crystal, symmetry, case, theory, remark, result
zinc-blende GaAs, F-43m, "F on As's site, net spin 0 μB at charge +2 and 1 μB at charge +1", DD-r2SCAN + one-dimensional multiphonon theory with HSE06 coupling, "one charge is never the lowest (negative U); from an extrapolated curve; such values missed their lab check badly, and real capture can be far faster", σp(T = 300 K) for direct multiphonon capture of a hole at a defect of charge +1 4.8e-16 cm²
zincblende boron arsenide, -, "H at an interstitial site (H_i), net spin 1 μB at charge 0 and 0 μB at charge -1, in a metastable form at charge 0", HSE06 + one-dimensional multiphonon theory, "from an extrapolated curve; such values missed their lab check badly, and real capture can be far faster", "electron capture cross-section σn at room temperature via direct multiphonon emission, defect charge q = 0 before capture 3e-19 cm²; electron capture cross-section σn at 150 K via direct multiphonon emission, defect charge q = 0 before capture 6.6e-20 cm²; electron capture cross-section σn at 450 K via direct multiphonon emission, defect charge q = 0 before capture 1.1e-18 cm²; electron capture coefficient Cn at room temperature by direct multiphonon capture, initial charge state 0 6e-12 cm³/s; activation energy of the electron capture cross-section near 300 K, charge state 0 0.08 eV"